Q: What does RPBE//r²SCAN+rVV10 give for the reaction Ca* + 2 F* + 2 SiI4(g) → Ca vacancy + CaI2(g) + 2 SiFI3(g) at a top Ca atom (originally bonded to 7 F) on CaF$_{2}$ (111) surface (A = 1.52 nm² per surface cell) (remark: r2SCAN+rVV10 missed its lab check on which materials etch)?
A: The energy change of the overall reaction per etched atom is 3.34 eV.

Task: estimate the ωB97M-V//r²SCAN+rVV10 result for the reaction Al* + 3 F* + 2 PEt3(g) → AlF3(PEt3)2(g) at the added Al atom (originally bonded to 5 F) on α-AlF$_{3}$ (01-12) surface with one additional AlF$_{3}$ unit on it (A = 1.92 nm² per surface cell) (remark: not checked against measurements).
Answer: energy change of the overall reaction per etched atom 1.04 eV

Q: What does HSE06-D3(BJ)//r²SCAN+rVV10 give for the reaction Hf* + 4 F* + 2 HCl(g) → Hf vacancy + HfF2Cl2(g) + 2 HF(g) at a top Hf atom (originally bonded to 6 F) on HfF$_{4}$ (-111) surface (A = 1.78 nm² per surface cell) (remark: r2SCAN+rVV10 missed its lab check on which materials etch)?
A: The energy change of the overall reaction per etched atom is 3.04 eV.

Q: What does HSE06-D3(BJ)//r²SCAN+rVV10 give for the etch reaction MgF2(s) + 2 CH3OH(g) → Mg(OCH3)2(g) + 2 HF(g) of periodic bulk crystal of MgF$_{2}$ (P42/mnm) (remark: only r2SCAN+rVV10 has a lab check's verdict)?
A: The energy change of the overall reaction per etched atom is 5.54 eV.

Q: What does rev-vdW-DF2//r²SCAN+rVV10 give for the reaction Pb* + 2 F* + SiBr4(g) → Pb vacancy + PbFBr(g) + SiFBr3(g) at a top Pb atom (originally bonded to 7 F) on β-PbF2(111) (1.35 nm² cell) (remark: r2SCAN+rVV10 missed its lab check on which materials etch; may include a rearrangement of the surface; the vacancy's form may be peculiar to r2SCAN+rVV10)?
A: The energy change of the overall reaction per etched atom is 2.29 eV.

Task: estimate the RPBE//r²SCAN+rVV10 result for the reaction Ga* + 3 F* + TMEDA(g) → GaF3(TMEDA)(g) (TMEDA = tetramethylethylenediamine) at the added Ga atom (originally bonded to 6 F) on GaF3(01-12) with one added GaF3 unit (2.01 nm² cell) (remark: not checked against measurements).
Answer: energy change of the overall reaction per etched atom -0.34 eV

Q: What does ωB97M-V//r²SCAN+rVV10 give for the reaction Zn* + 2 Cl* + Htfac(g) → Zn vacancy + ZnCl(tfac)(g) + HCl(g) (tfac = trifluoroacetylacetonate) at a top Zn atom (originally bonded to 4 Cl) on δ-ZnCl$_{2}$ cut to expose its (100) plane (A = 1.82 nm² per surface cell) (remark: r2SCAN+rVV10 missed its lab check on which materials etch)?
A: The energy change of the overall reaction per etched atom is 2.62 eV.

Q: What does r²SCAN+rVV10 give for the reaction Y* + 3 CH3COOH(g) → Y vacancy holding 3 H + Y(CH3COO)3(g) at a top Y atom (originally bonded to 5 O) on clean (111) surface of bixbyite Y$_{2}$O$_{3}$ (A = 1.94 nm² per surface cell) (remark: this method missed its lab check on which materials etch)?
A: The energy change of the overall reaction per etched atom is -1.03 eV.

Task: estimate the rev-vdW-DF2//r²SCAN+rVV10 result for the reaction Y* + 3 F* + 2 CO(g) → Y vacancy + YF3(CO)2(g) at a top Y atom (originally bonded to 8 F) on YF$_{3}$ (010) surface (A = 1.66 nm² per surface cell) (remark: not checked against measurements).
Answer: energy change of the overall reaction per etched atom 4.64 eV

Task: estimate the rev-vdW-DF2//r²SCAN+rVV10 result for the reaction Sr* + 2 F* + HNMe2(g) → Sr vacancy + SrF(NMe2)(g) + HF(g) at a top Sr atom (originally bonded to 7 F) on SrF$_{2}$ (111) surface (A = 1.29 nm² per surface cell) (remark: r2SCAN+rVV10 missed its lab check on which materials etch).
Answer: energy change of the overall reaction per etched atom 7.86 eV

Q: What does rev-vdW-DF2//r²SCAN+rVV10 give for the etch reaction NiO(s) + 2 HCl(g) + 2 PMe3(g) → NiCl2(PMe3)2(g) + H2O(g) of bulk NiO (Fm-3m) (remark: only r2SCAN+rVV10 has a lab check's verdict; another spin state is close in energy)?
A: The energy change of the overall reaction per etched atom is -2.96 eV.

Q: What does r²SCAN+rVV10 give for the reaction Sn* + 4 F* + 2 iPrOH(g) → Sn vacancy + SnF2(OiPr)2(g) + 2 HF(g) at a top Sn atom (originally bonded to 5 O and 1 F) on fluorinated rutile SnO2(110), with 9.3 F per nm² (1.29 nm² cell) (remark: this method missed its lab check on which materials etch; sensitive to the slab's thickness)?
A: The energy change of the overall reaction per etched atom is 6.28 eV.

Task: estimate the r²SCAN+rVV10 result for the etch reaction Ni(s) + Hhfac(g) → Ni(hfac)(g) + 0.5 H2(g) of Ni bulk (Fm-3m).
Answer: energy change of the overall reaction per etched atom 2.33 eV

Task: estimate the r²SCAN+rVV10 result for the reaction Hf* + 4 F* + NH3(g) → Hf vacancy + HfF3(NH2)(g) + HF(g) at a top Hf atom (originally bonded to 6 F; already out on the surface, 6.3 Å from its lattice site) on fluorinated monoclinic HfO$_{2}$(-111) surface at a F coverage of 18.3 nm⁻² (rebuilt surface, 1.31 nm² simulation cell) (remark: this method missed its lab check on which materials etch; the surface has many rebuilt forms, and lower ones may exist; the surface is metastable, as it has a lower form).
Answer: energy change of the overall reaction per etched atom 3.79 eV

Q: What does r²SCAN+rVV10 give for the etch reaction CuCl2(s) + CH3COOH(g) → CuCl(CH3COO)(g) + HCl(g) of periodic bulk crystal of CuCl$_{2}$ (C2/m)?
A: The energy change of the overall reaction per etched atom is 1.95 eV.

Q: What does RPBE//r²SCAN+rVV10 give for the reaction Ni* + 2 F* + 2 C2H6(g) → Ni vacancy + Ni(C2H5)2(g) + 2 HF(g) at a top Ni atom (originally bonded to 5 F) on NiF$_{2}$ (110) surface (A = 1.20 nm² per surface cell) (remark: r2SCAN+rVV10 missed its lab check on which materials etch)?
A: The energy change of the overall reaction per etched atom is 4.41 eV.

Q: What does HSE06-D3(BJ)//r²SCAN+rVV10 give for the reaction Sn* + 4 F* + 3 Hacnac(g) → Sn vacancy + SnF(acnac)3(g) + 3 HF(g) (acnac = 4-iminopent-2-en-2-olate) at a top Sn atom (originally bonded to 6 F) on SnF4(001) (1.65 nm² cell) (remark: r2SCAN+rVV10 missed its lab check on which materials etch)?
A: The energy change of the overall reaction per etched atom is 3.83 eV.

Task: estimate the r²SCAN+rVV10 result for the etch reaction CuCl(s) + 2 PMe3(g) → CuCl(PMe3)2(g) of bulk CuCl (F-43m).
Answer: energy change of the overall reaction per etched atom -0.94 eV

Q: What does HSE06-D3(BJ)//r²SCAN+rVV10 give for the reaction Mg* + 2 Cl* + dmpe(g) → Mg vacancy + MgCl2(dmpe)(g) (dmpe = 1,2-bis(dimethylphosphino)ethane) at a top Mg atom (originally bonded to 5 Cl) on MgCl2(10-14) (1.56 nm² cell) (remark: not checked against measurements)?
A: The energy change of the overall reaction per etched atom is 1.52 eV.

Q: What does RPBE//r²SCAN+rVV10 give for the etch reaction AgCl(s) + THF(g) → AgCl(THF)(g) of bulk AgCl (Fm-3m) (remark: only r2SCAN+rVV10 has a lab check's verdict)?
A: The energy change of the overall reaction per etched atom is 0.37 eV.

Task: estimate the HSE06-D3(BJ)//r²SCAN+rVV10 result for the etch reaction HfF4(s) + NH3(g) → HfF3(NH2)(g) + HF(g) of periodic bulk crystal of HfF$_{4}$ (C2/c) (remark: only r2SCAN+rVV10 has a lab check's verdict).
Answer: energy change of the overall reaction per etched atom 3.49 eV

Q: What does HSE06-D3(BJ)//r²SCAN+rVV10 give for the etch reaction LiF(s) + 2 NMe3(g) → LiF(NMe3)2(g) of periodic bulk crystal of LiF (Fm-3m) (remark: only r2SCAN+rVV10 has a lab check's verdict)?
A: The energy change of the overall reaction per etched atom is 1.44 eV.

Q: What does ωB97M-V//r²SCAN+rVV10 give for the etch reaction ZnF2(s) + Htfac(g) → ZnF(tfac)(g) + HF(g) (tfac = trifluoroacetylacetonate) of periodic bulk crystal of ZnF$_{2}$ (P42/mnm) (remark: only r2SCAN+rVV10 has a lab check's verdict)?
A: The energy change of the overall reaction per etched atom is 2.18 eV.

Q: What does r²SCAN+rVV10 give for the reaction In* + 3 F* + 2 Hacnac(g) → In vacancy + InF(acnac)2(g) + 2 HF(g) (acnac = 4-iminopent-2-en-2-olate) at a top In atom (originally bonded to 6 F) on InF$_{3}$ (01-12) surface (A = 1.17 nm² per surface cell) (remark: this method missed its lab check on which materials etch)?
A: The energy change of the overall reaction per etched atom is 3.78 eV.